{"formula": "CoGdC2", "sg": "No. 9", "xc": "PBEsol", "mean distance from C to its nearest neighbour [Å]": 1.384}